Computed values

MnRhCoAl (F-43m) / r2SCAN+rVV10 / heat of formation: -0.6 eV/atom
ordered Cs0.5Rb0.5BrCl2 (R-3m) / MS0 / heat of formation: -1.2 eV/atom